Compound & Symmetry & System & Functional & Remark & Electron affinity (EA) [eV] \\
\hline
WSSe & - & 2D form & DFT (r2SCAN) & - & 3.85 \\
ZnAs2 & P43212 & (001) surface, 4.8 Å film & DFT (PBEsol) & - & 3.65 \\
CaAlAsO & P63mc & (11-20) surface, 9.7 Å film & DFT-LDA & - & 2.72 \\
ScInS$_2$ & - & slab model of the (11$\bar{2}$0) surface, about 7 Å thick (on the ordered crystal's own axes), with O for the outermost S & DFT (r2SCAN) & - & 3.10 \\
monoclinic ZrTeS$_4$ & P2/m & 2D form, 1 layer & r2SCAN+rVV10 & - & 4.77 \\
rhombohedral SrTl$_2$O$_2$ & R$\bar{3}$m & 2D form, 3 layers & vdW-DF-cx & - & 2.96 \\
ZrPtZnIn & - & slab model of the (110) surface, about 9 Å thick, with Al for the outermost In & HSEsol & - & 4.40 \\
BiInS3 & Pnma & (001) surface, 6.5 Å film & DFT (PBEsol) & - & 4.19 \\
tetragonal Sr$_2$CoTcO$_6$ & I4/m & (100)-oriented surface, 10.9 Å film & DFT (r2SCAN) & not the ground state & 4.62 \\
Ag$_2$SnSe$_3$ & - & slab model of the (010) surface, about 13 Å thick ({110} on the underlying cubic axes), with S for the outermost Se & hybrid DFT (HSE06) & - & 5.18 \\
rhombohedral InAl$_4$P$_4$As & R3m & (11$\bar{2}$0)-oriented surface, 7.9 Å film & hybrid DFT (HSE06) & - & 4.02 \\
orthorhombic C$_2$N$_2$H$_5$Cl & Cmc2$_1$ & 2D form, 3 layers & rSCAN & doubtful & 3.87 \\